DFT results

formula	symmetry	system	theory	remark	result	measured
SbTe2	C2/m, No. 12	-	HSE06+D3(BJ)	-	calculated direct band gap 0.575 eV	-
In2AlBAs4	Amm2, No. 38	ε_biax = +2.25% in the (001) plane	r²SCAN	without LO-TO splitting	highest phonon wavenumber at q = 0 (without LO–TO splitting) 506 cm⁻¹	-
In2Al4N5As	Cm	-	GGA-PBEsol	-	mean atomic volume 13.6 Å³ per atom	-
Mg3BN3	P4/mmm	-1% biaxial strain in the (001) plane	GGA-PBEsol	doubtful: two programs disagree under PBEsol	lattice thermal conductivity in the c direction at 300 K 12.41 W/(m K)	-
InAlS3	C2/m	-	LDA	-	calculated direct band gap 1.420 eV	-
Ba2PdGe	Amm2	-	r²SCAN	-	mean atomic volume 32.5 Å³ per atom	-
HfTa3C4	Cmmm, No. 65	-	r2SCAN+D3(BJ)	-	calculated bandgap 0.00 eV	-
Bi2TaNbO8	C2, No. 5	-	r2SCAN+D3(BJ)	-	ΔEf -2.36 eV/atom	-
TiZrCrRu	P4mm, No. 99	-	r²SCAN	without LO-TO splitting	highest phonon wavenumber at q = 0 (without LO–TO splitting) 285 cm⁻¹	-
MoRu	Pmmn, No. 59	-	vdW-DF2	-	calculated bandgap 0.00 eV	Mo0.5Ru0.5 (alloy): band gap 0 eV (a metal, no gap)
Nb2CuGe	P4/mmm, No. 123	-	HSEsol	-	calculated bandgap 0.00 eV	-
MgScPt	Cmcm	-3% biaxial strain in the (001) plane	r2SCAN+SOC	-	mean atomic volume 18.1 Å³ per atom	-